First-principles data

Calculations on the gas-phase dissociation LaMeCl2 → LaCl2 + CH3 with B2GP-PLYP-D3(BJ)//ωB97X-D3(BJ) (remark: not checked against measurements) yield a BDE(0 K) of 2.65 eV.
With PBE0-D3(BJ)//ωB97X-D3(BJ), we obtain for the gas-phase dissociation AlMe2(GeH3) → AlMe2 + GeH3 (remark: not checked against measurements) a BDE(0 K) of 2.91 eV.
With B2GP-PLYP-D3(BJ)//ωB97X-D3(BJ), we obtain for the gas-phase dissociation NbCl4(SMe) → NbCl3(SMe) + Cl (remark: not checked against measurements) a BDE(0 K) of 3.06 eV.
With B2GP-PLYP-D3(BJ)//ωB97X-D3(BJ), we obtain for the removal of one fluorine atom from an isolated TeF₄ molecule to leave TeF₃ (remark: not checked against measurements) a BDE(0 K) of 4.30 eV.
Calculations on the gas-phase dissociation HfEt → Hf + C2H5 with CCSD(T)//ωB97X-D3(BJ) (remark: not checked against measurements; an atom's spin-orbit lowering may be too small) yield a BDE(0 K) of 2.74 eV.
With B2GP-PLYP-D3(BJ)//ωB97X-D3(BJ), we obtain for the gas-phase dissociation MoCpMe(CO) → MoCp(CO) + CH3 (remark: not checked against measurements; a ground state's spin is unsure; spin-contaminated) a BDE(0 K) of 2.31 eV.
Calculations on the gas-phase dissociation Ni(O)H → NiH + O with CCSD(T)//ωB97X-D3(BJ) (remark: not checked against measurements; a ground state's spin is unsure) yield a BDE(0 K) of 2.99 eV.
Calculations on the gas-phase dissociation CH2=CF → CF + CH2 (parent molecule: 1-fluorovinyl radical) with CCSD(T)//ωB97X-D3(BJ) (remark: not checked against measurements) yield a BDE(0 K) of 5.30 eV.
With ωB97M-V//ωB97X-D3(BJ), we obtain for the gas-phase dissociation SbBr2 → SbBr + Br (remark: not checked against measurements) a BDE(0 K) of 2.59 eV.
Calculations on the gas-phase dissociation Ta(NEt2)3 → Ta(NEt2)2 + NEt2 with ωB97M-V//ωB97X-D3(BJ) (remark: not checked against measurements) yield a BDE(0 K) of 3.62 eV.
With ωB97M-V//ωB97X-D3(BJ), we obtain for the gas-phase dissociation AlCl2(OiPr) → AlCl(OiPr) + Cl (remark: not checked against measurements) a BDE(0 K) of 5.12 eV.
With B2GP-PLYP-D3(BJ)//ωB97X-D3(BJ), we obtain for the gas-phase dissociation GaCl2(OSiMe3) → GaCl(OSiMe3) + Cl (remark: not checked against measurements) a BDE(0 K) of 4.20 eV.
Calculations on the gas-phase dissociation GaH2(SiMe3) → GaH2 + SiMe3 with CCSD(T)//ωB97X-D3(BJ) (remark: not checked against measurements) yield a BDE(0 K) of 2.98 eV.
Calculations on the removal of one chlorine atom from an isolated YCl₃ molecule to leave YCl₂ with B2GP-PLYP-D3(BJ)//ωB97X-D3(BJ) (remark: not checked against measurements) yield a BDE(0 K) of 5.23 eV.
With ωB97M-V//ωB97X-D3(BJ), we obtain for bond scission in a free Mo(CO)₂(PH₃) molecule to form Mo(CO)₂ and PH₃ (remark: not checked against measurements; a ground state's spin is unsure) a BDE(0 K) of 1.76 eV.
With CCSD(T)//ωB97X-D3(BJ), we obtain for the gas-phase dissociation SiH3(CF3) → SiH3 + CF3 (remark: not checked against measurements) a BDE(0 K) of 3.64 eV.